DFT results

According to harmonic transition-state theory on RPBE//rev-vdW-DF2, the C$_6$H$_6$* → c-[CCHCHCHCHCH]* + H* step on the Cu(111) slab (remark: the reactant is unbound in this method, so this means little) has a log10 of the forward rate constant in s⁻¹ (200 °C) of -0.6, a log10 of the forward rate constant in s⁻¹ (300 °C) of 1.7 and a log10 of the forward rate constant in s⁻¹ (400 °C) of 3.3.

At the harmonic transition-state theory on r2SCAN+rVV10//rev-vdW-DF2 level, MoF$_6$(a) → MoF$_5$(a) + F(a) on the Mo(110) surface with a preadsorbed silicon density of 10.7 atoms/nm² (1.12 nm² cell) (remark: the same calculation in rev-vdW-DF2 missed its lab check on clean surfaces' barriers; the surface itself rearranges; only an estimate, as no saddle converged; may be too fast, as any rise to the separated fragments isn't counted; further bonds break past the saddle) shows a log10 of the forward rate constant in s⁻¹ (200 °C) of 11.7, a log10 of the forward rate constant in s⁻¹ (300 °C) of 11.9, a log10 of the forward rate constant in s⁻¹ (400 °C) of 12.0 and a log10 of the reaction probability per collision from the gas (300 °C) of 0.0.

At the harmonic transition-state theory on optB88-vdW//rev-vdW-DF2 level, the reaction Rh(acac)(CO)2* + O* → Rh(CO)2* + CH3C(O)2CHC(CH3)O* on Rh(211) (acac: acetylacetonate) (remark: the same calculation in rev-vdW-DF2 missed its lab check on barriers) shows a log10 of the forward rate constant in s⁻¹ (200 °C, per site at unit coverages) of -9.5, a log10 of the forward rate constant in s⁻¹ (300 °C, per site at unit coverages) of -5.9, a log10 of the forward rate constant in s⁻¹ (400 °C, per site at unit coverages) of -3.3 and a log10 of the backward rate constant in s⁻¹ (300 °C, per site at unit coverages) of 2.2.

At the harmonic transition-state theory on r2SCAN+rVV10//rev-vdW-DF2 level, the reaction Ru(EtCp)2* + O* → Ru(cyclo[C(CHCH3)CHCHCHCH])(EtCp)* + OH* on Ru(10-11) (remark: the same calculation in rev-vdW-DF2 missed its lab check on barriers; a lower path, on which other bonds change too, may exist; the barrier may be too low, as DFT didn't follow the whole path) shows a log10 of the forward rate constant in s⁻¹ (200 °C, per site at unit coverages) of -2.6, a log10 of the forward rate constant in s⁻¹ (300 °C, per site at unit coverages) of 0.2, a log10 of the forward rate constant in s⁻¹ (400 °C, per site at unit coverages) of 2.1 and a log10 of the backward rate constant in s⁻¹ (300 °C, per site at unit coverages) of -22.4.

According to harmonic transition-state theory on optB88-vdW//rev-vdW-DF2, the Langmuir–Hinshelwood reaction NH(a) + O(a) → OH(a) + N(a) on the Si-terminated (011) face of IrSi (Miller indices for b < a < c) (remark: the same calculation in rev-vdW-DF2 missed its lab check on barriers) has a log10 of the forward rate constant in s⁻¹ (200 °C, per site at unit coverages) of 12.2, a log10 of the forward rate constant in s⁻¹ (300 °C, per site at unit coverages) of 12.3, a log10 of the forward rate constant in s⁻¹ (400 °C, per site at unit coverages) of 12.4 and a log10 of the backward rate constant in s⁻¹ (300 °C, per site at unit coverages) of 8.1.

At the harmonic transition-state theory on optB88-vdW//rev-vdW-DF2 level, the reaction CH2CCHCCH* → CH2CCHCC* + H* on Al/Rh-terminated RhAl(110) (remark: the same calculation in rev-vdW-DF2 missed its lab check on barriers) shows a log10 of the forward rate constant in s⁻¹ (200 °C) of 2.3, a log10 of the forward rate constant in s⁻¹ (300 °C) of 4.2, a log10 of the forward rate constant in s⁻¹ (400 °C) of 5.6, a log10 of the backward rate constant in s⁻¹ (300 °C, per site at unit coverages) of 7.2 and a log10 of the reaction probability per collision from the gas (300 °C) of 0.0.

At the harmonic transition-state theory on rev-vdW-DF2 level, SiH$_3$I* dissociation into SiH$_2$I* and H* on the Si-terminated C49-TiSi$_2$(021) surface (a < c < b) (remark: this method missed its lab check on barriers; it probably has a faster way to split; further bonds break past the saddle) shows a log10 of the forward rate constant in s⁻¹ (200 °C) of 12.4, a log10 of the forward rate constant in s⁻¹ (300 °C) of 12.3, a log10 of the forward rate constant in s⁻¹ (400 °C) of 12.3, a log10 of the backward rate constant in s⁻¹ (300 °C, per site at unit coverages) of 2.9 and a log10 of the reaction probability per collision from the gas (300 °C) of -0.9.

At the harmonic transition-state theory on rev-vdW-DF2 level, the conversion of adsorbed CH$_3$C(C)NCHC and adsorbed oxygen into adsorbed CH$_2$C(C)NCHC and adsorbed OH on Ni(111) (remark: this method missed its lab check on barriers) shows a log10 of the forward rate constant in s⁻¹ (200 °C, per site at unit coverages) of 0.4, a log10 of the forward rate constant in s⁻¹ (300 °C, per site at unit coverages) of 2.4, a log10 of the forward rate constant in s⁻¹ (400 °C, per site at unit coverages) of 3.8 and a log10 of the backward rate constant in s⁻¹ (300 °C, per site at unit coverages) of 9.6.

According to harmonic transition-state theory on rev-vdW-DF2, the reaction AlCl* + H* → Al* + HCl* on Al-terminated θ-CuAl2(001) (remark: this method missed its lab check on barriers; only an estimate, as no saddle converged) has a log10 of the forward rate constant in s⁻¹ (200 °C, per site at unit coverages) of 0.7, a log10 of the forward rate constant in s⁻¹ (300 °C, per site at unit coverages) of 3.1, a log10 of the forward rate constant in s⁻¹ (400 °C, per site at unit coverages) of 4.8 and a log10 of the backward rate constant in s⁻¹ (300 °C, per site at unit coverages) of 13.1.

According to harmonic transition-state theory on r2SCAN+rVV10//rev-vdW-DF2, the reaction Ru(acac)(CO)2* → Ru(CO)2* + acac* on Al-terminated RuAl(100) (acac: acetylacetonate) (remark: the same calculation in rev-vdW-DF2 missed its lab check on barriers; an earlier saddle may be higher) has a log10 of the forward rate constant in s⁻¹ (200 °C) of 9.2, a log10 of the forward rate constant in s⁻¹ (300 °C) of 10.0, a log10 of the forward rate constant in s⁻¹ (400 °C) of 10.6 and a log10 of the backward rate constant in s⁻¹ (300 °C, per site at unit coverages) of 10.7.

At the harmonic transition-state theory on optB88-vdW//rev-vdW-DF2 level, formation of NH$_2$* and HBr* from NH$_3$* and Br* on Al-terminated γ-TiAl(110) (remark: the same calculation in rev-vdW-DF2 missed its lab check on barriers; a lower minimum lies just before the saddle) shows a log10 of the forward rate constant in s⁻¹ (200 °C, per site at unit coverages) of -2.1, a log10 of the forward rate constant in s⁻¹ (300 °C, per site at unit coverages) of 0.4 and a log10 of the forward rate constant in s⁻¹ (400 °C, per site at unit coverages) of 2.1.

At the harmonic transition-state theory on optB88-vdW//rev-vdW-DF2 level, the conversion of adsorbed Sc(CH$_3$)Cl$_2$ and adsorbed hydrogen into adsorbed ScCl$_2$ and adsorbed CH$_4$ on Al/Sc-terminated Al$_3$Sc(111) (remark: the same calculation in rev-vdW-DF2 missed its lab check on barriers; the saddle is only one stage's, and another may be higher; DFT didn't follow the whole path) shows a log10 of the forward rate constant in s⁻¹ (200 °C, per site at unit coverages) of 4.5, a log10 of the forward rate constant in s⁻¹ (300 °C, per site at unit coverages) of 6.0, a log10 of the forward rate constant in s⁻¹ (400 °C, per site at unit coverages) of 7.1 and a log10 of the backward rate constant in s⁻¹ (300 °C, per site at unit coverages) of 5.9.